r2SCAN+rVV10 gives the etch step (*O)3Si(CF3) + HCl(g) → (*O)2SiCl(CF3) + *OH (HCl breaking the Si-O back bond) on hydroxylated α-cristobalite SiO₂(101) (4.9 OH/nm², single silanols) (1.63 nm² slab model) a ZPE correction to the activation energy from the adsorbed state of 0.01 eV, a ZPE correction to E_TS (referenced to the separated reactants) of 0.06 eV, a zero-point vibrational energy (ZPVE) correction to the pre-reaction adsorption energy of 0.06 eV and a ZPE correction to the reaction energy (separated reactants → product) of 0.11 eV.

r2SCAN+rVV10 gives the reaction Si2H5* + H* → SiH2* + SiH4(g) (elimination from an adsorbed fragment; the group's SiH3 leaves with the other site's H, and its Si atom bonds to that site) at two bonded surface atoms (Si-Si2H5 and Si-H) on otherwise H-covered Si(110) (1.25 nm² cell) a zero-point correction to the activation barrier of -0.07 eV and a zero-point correction to the reaction energy (to the separated products) of -0.05 eV.